We ran rev-vdW-DF2 on an ordered monolayer of the thiol C11H25NS (R-SH → RS* + H*, R = 11-aminoundecyl, H* on a surface anion) on bare wurtzite ZnO(10-10) (coverage 3.98 molecules nm⁻², 2 per surface cell) (remark: this kind of calculation missed its lab check) and found that its z_max(molecules) − z_max(uncoated surface), excluding H atoms is 12.6 Å.
When the reactant complex of the gas-phase abstraction Ni(tmeda)Cl2 + OH → Ni(CH3N(CH2)CH2CH2N(CH3)CH3)Cl2 + H2O (doublet; tmeda: tetramethylethylenediamine) is calculated with PBE0-D3(BJ)//ωB97X-D3(BJ) (remark: not checked against measurements; spin-contaminated), the 298 K enthalpy referenced to the isolated reactants is -98.8 kJ/mol.
When the band of the O-H stretch of weakly hydrogen-bonded OH bonded to Si (2 modes per cell) at the reacting site after the step Al-O-H* + HfCl4 → Al-O-HfCl3* + HCl (earlier: AlMe3 monomer binds at O-H and loses Me as CH4, then H2O replaces the grafted group's Me with OH, releasing CH4 (twice)) on α-cristobalite SiO2(101) with 4.9 single silanols per nm² (1.6 nm² cell) is calculated with r2SCAN+rVV10 (remark: such values missed their lab check in r2SCAN+rVV10; the product may have lower forms), the mean harmonic wavenumber weighted by IR intensity is 3765 1/cm and the harmonic frequency with H replaced by D is 2742 1/cm.
When S on O's site next to Sr on Hf's site in monoclinic HfO2 (space group P21/c) (charge -2, on the O site with 3 Hf at 2.04 to 2.14 Å, atom: Sr with 6 O at 2.28 to 2.51 Å and 1 S at 2.77 Å, part of the defect) is calculated with HSE06 ΔSCF on r2SCAN geometries (remark: such values missed their lab check, which had only other elements), the Sr 3d BE shift referenced to the strontium-on-hafnium defect with charge -2 is 0.19 eV.
When As on Te's site next to As on Te's site in zinc-blende CdTe (space group F-43m) (charge +2, atom: As with 1 As at 2.45 Å and 3 Cd at 2.58 to 2.68 Å, part of the defect) is calculated with PBEsol ΔSCF on r2SCAN geometries (remark: such values missed their lab check), the As 3d BE shift referenced to the arsenic-on-tellurium defect with charge -1 is 1.41 eV.
We ran r2SCAN with half a core hole on an O atom (neighbours Zn at 1.89 Å (which has 3 O), Zn at 1.96 Å (4 O), Zn at 2.00 Å (4 O), Zn at 2.05 Å (4 O); 3.11 Å from the defect) at an O vacancy (charge 0; the missing O was bonded to 2 In and 2 Zn; nearest metals In at 1.5 Å, Zn at 1.9 Å, Zn at 2.4 Å, In at 2.5 Å and Zn at 2.9 Å) in amorphous In-Zn oxide (In:Zn = 1:2) (remark: such values missed their lab check; a learned potential made the glass; includes a lasting rearrangement of the glass) and found that its shift in the O K-edge absorption threshold with respect to the same atom without the defect is -0.46 eV and its O K-edge XAS spectral centroid relative to that of the same atom in the absence of the defect is -0.06 eV.
When one Cl atom captured by the B monovacancy in zirconium diboride (ZrB2) (space group P6/mmm, hexagonal) (Cl uptake from HCl with H2 evolution, at a site bordered by 3 B and 6 Zr, counting the cost of creating the vacancy by moving one B to its elemental phase) is calculated with r2SCAN meta-GGA (remark: not checked against measurements), the heat of solution without zero-point correction is 8.84 eV and the E_sol (with ZPE) is 8.83 eV.
We ran HSE06 on r2SCAN geometries on a Ga atom (neighbours O at 1.81, 1.84, 1.90 and 1.91 Å; nearest metal Ga at 2.80 Å; 4.74 Å from the defect) at an O vacancy with one H 4.1 Å away (charge 0; as H on metal; the missing O was bonded to 1 In and 2 Ga; the metals nearest to the vacant site are In at 1.7 Å, Ga at 2.3 Å, Zn at 2.3 Å, Zn at 3.8 Å and Ga at 3.8 Å) in amorphous InGaZnO4 of low density (4.75 g/cm³) (remark: not checked against measurements; a learned potential made the glass; this method's Ga and In couplings were 30 to 70% too small in two measured radicals; the isotropic part lacks core polarization; this form is never the stable one in HSE06) and found that its isotropic hyperfine parameter for ⁶⁹Ga is 80.0 MHz, its smallest-magnitude ⁶⁹Ga A-tensor principal value is 76.0 MHz, its intermediate-magnitude principal value of the ⁶⁹Ga hyperfine tensor is 76.0 MHz and its gallium-69 principal hyperfine parameter A of largest magnitude is 87.0 MHz.
When H diffusion along the Σ7 (321)[-111] symmetric tilt grain boundary in bcc Mo is calculated with RPBE (remark: the same calculation in r2SCAN missed its lab check), the segregation energy relative to the most stable site in bulk Mo (negative = favourable) is -0.76 eV.
When Va_O-C_Al in alpha-aluminum oxide (N↑ − N↓ equivalent to 0 μB at q = +3 and 1 μB at q = +2, higher-lying local minimum at q = +2) is calculated with HSE06 hybrid DFT (remark: it has rearranged away from the named sites; one charge is never the lowest (negative U); an unsure charge correction), the generalised configuration coordinate offset ΔQ between the +3 and +2 charge states is 1.89 amu^½ Å and the maximum atomic displacement between charge states +3 and +2 is 0.23 Å.
We ran DFT (PBEsol) on yttrium diffusion along the Σ5 (210)[001] symmetric tilt grain boundary in fcc rhodium (remark: the same calculation in r2SCAN missed its lab check; may depend on the cell's width) and found that its total activation energy for diffusion along [1-20] is 3.98 eV, its minimum activation energy over directions, referenced to bulk diffusion is -0.56 eV and its Q_gb − Q_v + E_seg (minimum over directions, E_seg < 0 for segregation) is -2.63 eV.
We ran r2SCAN molecular dynamics on one impact of a neutral 50 eV Ar atom on (2×1)-reconstructed silicon (100) surface with one hydrogen atom bonded to each dimer atom (incident at 75° from the normal, on a line that passes 1.61 Å from H 1.4 Å above the top and 0.75 Å from H 1.4 Å above the top, slab at 0 K) (remark: not checked against measurements; one trajectory, not a mean) and found that its number of bonds of the slab remaining broken among retained atoms, after relaxation is 2 and its bond formation count in the slab between the remaining atoms, after relaxing is 2.
When Al/W(110) (single adatom, 1.5% biaxial tensile strain) is calculated with RPBE (remark: the same calculation in r2SCAN+rVV10 missed its lab check on metal adatoms), the adsorption energy relative to the free atom (negative = bound) is -3.739 eV.
When the gas-phase dissociative ionization e⁻ + Si(NMe2)3(OEt) → Si(NMe2)2(OEt) + NMe2⁺ (rearranged) + 2 e⁻ is calculated with r2SCAN-D4//ωB97X-D3(BJ) (remark: not checked against measurements), the 0 K thermochemical limit for the reaction is 9.87 eV.
When a 2-atom Nb cluster on a free monolayer of MoS2, with one top S in 16 missing (lowest form found, unreacted with the surface) is calculated with HSE06+D3(BJ)//r2SCAN+rVV10 (remark: the same calculation in r2SCAN+rVV10 missed its lab check; each separated part has a vacancy of its own; rests on an intact structure that is metastable against reacting with the surface; the flat form isn't level), the binding energy per atom relative to isolated adatoms (positive = bound) is -0.68 eV and the E_detach (one atom to an isolated adatom) is -1.36 eV.
We ran optB88-vdW on rev-vdW-DF2 geometries on an ordered monolayer of the carboxylic acid C7HF5O2 (R-COOH → RCOO* + H*, R = pentafluorophenyl, H* on a surface anion) on uncoated rutile-phase TiO2(110) (coverage 2.61 molecules nm⁻², 1 per surface cell) (remark: this kind of calculation missed its lab check; sensitive to the slab's thickness; such changes were mostly too negative) and found that its change in work function after coating, taken as the vacuum-level step with band bending neglected is -0.63 eV.
When an O atom (bonded to H and O, and to Cu of the surface; one of 2 alike) of intact adsorbed H2O2 on bare Cu(100) (coverage 0.99 per nm²) is calculated with r2SCAN ΔSCF on r2SCAN+rVV10 geometries (remark: not checked against measurements; at best metastable, as a reacted form is lower), the O 1s CLS (ref. O bonded to H and O in gaseous H2O2, work function of the adsorbate-free surface added) is -3.99 eV, the initial-state part of the O 1s shift (relative to O bonded to H and O in gaseous H2O2, after adding the adsorbate-free surface's work function) is 1.87 eV and the final-state (screening) part of the O 1s shift (relative to O bonded to H and O in gaseous H2O2, after adding the adsorbate-free surface's work function) is -5.86 eV.
We ran r2SCAN with HSE06 band edges on interstitial C in Zn2SnO4 (space group P4122) (remark: a lower state may be missing; a charge may not be stable; the host's gap may be too narrow) and found that its (2+/+) double donor level above the valence band is 2.81 eV, its (2+/+) double donor level below the conduction band is 0.46 eV, its (+/0) donor level above the valence band is 2.92 eV and its (+/0) donor level below the conduction band is 0.35 eV.
When monoclinic (P21/c) HfO2 with Lu on 6.25% of the cation sites and compensating vacancies on 1.56% of the O sites (clamped to the polar phase's (111) plane at 0% biaxial strain, in its own lowest orientation, one quasi-random Hf30Lu2O63 cell) is calculated with r2SCAN meta-GGA (remark: not checked against measurements; the monoclinic phase is strongly distorted), the relative energy (polar Pca2_1 film = 0) is 29.0 meV per formula unit.
When an isolated Si atom on a free-standing pristine graphene sheet is calculated with r2SCAN+rVV10 (remark: bonds of the sheet break open; the atom probably desorbs more easily than it passes; assumes that the spin changes freely), the ZPE correction to E_a for passing through the sheet, from the adsorbed configuration is 0.03 eV.
We ran RPBE//r2SCAN+rVV10 on GaN(10-10) (one OH per top Ga, one H per top N) after HCl adsorption of 1.0 nm⁻² (surface unit cell of 0.99 nm²) (remark: a rebuilt layer, which a real surface needn't reach) and found that its change in vacuum level on surface modification, aligned to the potential in the slab interior is 0.04 eV.
When the gas-phase dissociative ionization e⁻ + MnCp(OH) → Mn(OH)⁺ + Cp + 2 e⁻ is calculated with CCSD(T)//ωB97X-D3(BJ) (remark: not checked against measurements), the 0 K thermochemical limit for the reaction is 10.92 eV.
When a Si dangling bond (backed by two Si and one O) (charge 0; spin moment 1 μB; 0.5 Å into the Si from the Si/SiO2 interface at the channel's lower face; nearest its centre are Si at 0.0 Å, O at 1.6 Å and Si at 2.3 Å) in a stack of Hf0.5Zr0.5O2/SiO2 on a (001)-oriented silicon substrate is calculated with PBEsol on HSE06 geometries (remark: atoms' shifts narrowly missed their lab check; one small model of the interface), the defect-induced Si 2p core-level binding energy shift (initial-state approximation, mean of 2 atoms at 4.3 Å from the defect centre) is 0.01 eV.
We ran r2SCAN+rVV10 on the reaction OH(surface) + 1/2 F2(g) → F(surface) + 1/2 O2(g) + 1/2 H2(g) on hydroxylated monoclinic ZrO2(001), with 7.5 bridging OH per nm², after replacing 1.9 OH per nm² by F (1.07 nm² cell) (remark: not checked against measurements) and found that its mean ΔE_rxn from zero up to this coverage is -0.82 eV.